monoclinic Na3Sm2TmS6 (C2/m) by r2SCAN meta-GGA => Tm–S nearest-neighbor distance 2.72 Å, Sm–S nearest-neighbor distance 2.80 Å, Na–S nearest-neighbor distance 2.90 Å
monoclinic CsNa2Te2 (P21/m) by r²SCAN+rVV10 => electronic DOS at the Fermi energy 0.056 per eV per atom
tetragonal FeCo7 (P4/mmm) by r2SCAN meta-GGA => (ρλ)_max (worst transport axis) 9.12 ×10⁻¹⁶ Ω m², transport spin polarization Pt 58 %
trigonal KMnRuO6 (P312) by HSE06 hybrid DFT => computed bandgap energy 1.78 eV
orthorhombic NaCl3 (Pnma) by r²SCAN + spin-orbit coupling => electronic band gap at the r2SCAN+SOC level 2.92 eV
monoclinic La5Ga5Al2 (C2/m) by r2SCAN meta-GGA => electronic DOS at the Fermi energy 0.58 per eV per atom
orthorhombic BaYCuTeS2 (Cmcm) by r²SCAN+rVV10 => principal component of the electric field gradient at the copper site 2.30 ×10²¹ V/m², asymmetry parameter η of the Cu EFG tensor 0.54, magnitude of the Cu quadrupole coupling constant 12.2 MHz, highest Cu NQR frequency 6.40 MHz, principal component of the electric field gradient at the tellurium site -8.69 ×10²¹ V/m², asymmetry parameter η of the Te EFG tensor 0.32
monoclinic ScZr2Au6 (C2/m) by r2SCAN meta-GGA => average Sc Bader charge 1.71 e, average Zr Bader charge 1.81 e, average Au Bader charge -0.89 e
cubic FeCoIrAl (F-43m) by r2SCAN meta-GGA => ε1 at 633 nm 21, imaginary part of the dielectric constant at a wavelength of 633 nm 23
monoclinic C6H12CaO12Zn (C2/c) by r²SCAN+rVV10 => heat of formation -1.18 eV per atom
triclinic C28H20Cl8N4O10 (P-1) by r²SCAN+rVV10 => E_above_hull 459 meV atom⁻¹, cohesive energy 4.73 eV per atom, ρ 1.75 g/cm³
orthorhombic Y3Pt2Ga9 (Immm) by r2SCAN meta-GGA => reflectivity at 450 nm 56 %, reflectivity at 550 nm 56 %, reflectivity at 633 nm 57 %, reflectivity at 650 nm 57 %
Fe2IrSi (P4mm) by r2SCAN meta-GGA => reflection dip wavelength λ_dip 450 nm, reflectance at the dip 47 %
monoclinic Pr2ZnPdO6 (P21/c) by r2SCAN meta-GGA => principal component of the electric field gradient at the zinc site -0.97 ×10²¹ V/m², asymmetry parameter η of the Zn EFG tensor 0.61, magnitude of the Zn quadrupole coupling constant 2.86 MHz, highest Zn NQR frequency 0.808 MHz
monoclinic Pb2IrF8 (C2/m) by r2SCAN meta-GGA => Ir–F nearest-neighbor distance 1.91 Å, Pb–F nearest-neighbor distance 2.35 Å
triclinic C18H10Cl2O2 (P-1) by r²SCAN+rVV10 => 2p orbital population per C atom (occupied states) 2.7, VBM-referenced center of mass of the occupied C 2p partial DOS -4.70 eV, 1s orbital population per H atom (occupied states) 0.7, VBM-referenced center of mass of the occupied H 1s partial DOS -5.61 eV, 2p orbital population per O atom (occupied states) 4.5, VBM-referenced center of mass of the occupied O 2p partial DOS -3.66 eV
tetragonal La2Rh3AuSn4 (P-4m2) by r2SCAN meta-GGA => L* 75, a* value -4, color parameter b* 11, chroma C* 12
monoclinic CoBi3 (P21/c) by r²SCAN+rVV10 => size of the spin moment per cobalt atom with spin-orbit interaction included 0.72 Bohr magnetons
orthorhombic AlPO4 (Ima2) by r2SCAN meta-GGA => energy offset between the first and second valence bands 0.00 eV
MnPdTe4 (C2/m) by r²SCAN+rVV10 => size of the spin moment per manganese atom with spin-orbit interaction included 3.70 Bohr magnetons, size of the spin moment per tellurium atom with spin-orbit interaction included 0.11 Bohr magnetons
Ca2PtCu3Al4 (P-4m2) by r2SCAN meta-GGA => electronic DOS at the Fermi energy 0.44 per eV per atom
monoclinic YOs3O9 (P21/m) by r2SCAN meta-GGA => electron DOS mass mde 2.1 m_e, effective density of states in the conduction band at 300 K 7.8e+19 cm^-3, gap to the next-higher conduction band in the same spin channel 0.00 eV, hole eff. mass 3.5 m_e, valence-band density-of-states effective mass 8.2 m_e, effective density of states in the valence band at 300 K 5.9e+20 cm^-3
tetragonal Sc2TiZnC (P4/mmm) by r2SCAN meta-GGA => Sc 3d projected DOS at the Fermi level (states/eV per Sc atom) 0.54, Ti 3d projected DOS at the Fermi level (states/eV per Ti atom) 0.71, Zn 3d projected DOS at the Fermi level (states/eV per Zn atom) 0.013, C 2p projected DOS at the Fermi level (states/eV per C atom) 0.052
tetragonal Cs2ZrBr5Cl (I4mm) by r²SCAN+rVV10 => electron effective mass in the ab plane 1.3 m_e, electron mass parallel to the c-axis 11 m_e
Ca2Pd4SnSb3 (P-4m2) by r2SCAN meta-GGA => Pd–Sb nearest-neighbor distance 2.59 Å, Pd–Sn nearest-neighbor distance 2.70 Å, Ca–Sb nearest-neighbor distance 3.38 Å
orthorhombic Fr2RbCoF6 (Immm) by r²SCAN+U => heat of formation -2.73 eV per atom
orthorhombic La3InO6 (Cmc21) by HSE06 hybrid DFT => computed bandgap energy 4.28 eV
orthorhombic La4Ni3Si (Pmm2) by r2SCAN meta-GGA => reflectivity at 450 nm 53 %, reflectivity at 550 nm 54 %, reflectivity at 633 nm 54 %, reflectivity at 650 nm 54 %
monoclinic Sc6SiS5 (C2/m) by r2SCAN meta-GGA => reflection dip wavelength λ_dip 660 nm, reflectance at the dip 17 %
CaRu2C2 (Fddd) by r2SCAN meta-GGA => Ca 3d projected DOS at the Fermi level (states/eV per Ca atom) 0.11, Ru 4d projected DOS at the Fermi level (states/eV per Ru atom) 0.23, C 2p projected DOS at the Fermi level (states/eV per C atom) 0.083
monoclinic Sc6P3Se2S (C2/m) by r2SCAN meta-GGA => 400–700 nm absorption cross section per volume of a sphere in water in the small-particle limit 12 μm²/μm³, 700–1350 nm absorption cross section per volume of a sphere in water in the small-particle limit 17 μm²/μm³
NiCu3 (Fm-3m) by r2SCAN meta-GGA (remark: elastically unstable) => elastic stiffness constant C11 165 GPa, elastic stiffness constant C12 186 GPa, elastic stiffness constant C44 128 GPa